DFT results

| Formula | Space group | Method | V/N [Å3/atom] |
|---|---|---|---|
| orthorhombic Cu4CrFeSi2Se8 | Amm2, no. 38 | DFT-PBEsol | 20.7 |